C6 Ti2 V1 Zr3 in No. 12 | PET-OMAD-S (machine-learned potential) (remark: without LO-TO splitting) | highest phonon wavenumber at q = 0 (without LO–TO splitting) 698 cm⁻¹